With rev-vdW-DF2, we obtain for the reaction TiBr4* + H* → TiBr3* + HBr* on Si-terminated C54-TiSi2(111) a Ti-Br bond length in the transition state (breaking bond) of 4.50 angstrom, a Br–H distance in the transition state, forming bond of 1.68 angstrom, an imaginary frequency of the transition state (magnitude, rigid slab) of 208 cm^-1, a net charge on the adsorbate at the saddle point (Bader partitioning) of -0.38 e and a ZPE correction to the forward barrier of -0.09 eV.